Q: What does AM05 give for Ba₂O₉Sn₃Sr (space group P-3m1, No. 164) (remark: doubtful: it includes the strain energy of another functional's geometry)?
A: The ΔE_mix vs. Pm-3m BaSnO₃ and Pm-3m SrSnO₃ is 1.559 meV atom⁻¹.